Calculated properties

1. SrLa4Te5 [I4/mmm]: HSEsol density of states within about 0.2 eV of the Fermi level 0.485 states/eV per atom
2. AlAu(101) surface [P4/nmm], slab thickness = 8.8 Å: r²SCAN+SOC density of states within about 0.2 eV of the Fermi level 0.361 states/eV per atom